Computed values

Formula; Symmetry; System; Functional; Remark; Result
Ti4C3N; R-3m; -3% biaxial strain in the (0001) plane; PBE; -; volume 9.6 Å³/atom
Ca2NbSnO6; I4/m; at 7.5 GPa; SCAN; -; density of states within about 0.2 eV of the Fermi level 0.771 states/eV per atom
GeSb2Se4; -; sheet; LDA; doubtful; ionization energy 5.11 eV
K4ZnCSe; R3m; -2% biaxial strain in the (0001) plane; PBE; -; "lattice constant a 5.425 Å; lattice constant c 25.59 Å; density 2.389 g/cm³; mean distance to the nearest neighbour 2.679 Å; shortest distance from K to its first shell of neighbours 2.851 Å; longest distance from K to its first shell of neighbours 4.062 Å"
TaNbW2; P2/m; -; WC; -; calculated band gap 0.00 eV
Li3NbS4; P-43m; +0.75% biaxial strain in the (001) plane; optB88-vdW; doubtful; hole mass (harmonic mean over directions) 2.029 m_e
Pb4S3Se; Pm; -; PET-OMAD-S (machine-learned potential); doubtful; bulk modulus 53 GPa
CdMnSe2; P3m1; -; PBEsol; not the ground state; largest spin moment on one atom 4.298 μB
Na2AuP; Cmcm; +1% uniaxial strain along [001], other dimensions held; HSE06@PBE; -; calculated band gap 0.82 eV
Cs2SnI6; Fm-3m; +1% biaxial strain in the (110) plane; PBE+D3; without LO-TO splitting; highest zone-center phonon frequency 144 cm-1
Eu3Pd6Sn5; Pmmn; -; PBE+U; -; largest spin moment on one atom 6.740 μB
BaAl2RuO6; P21/m; -; PBE; -; net magnetic moment 0.22 μB/atom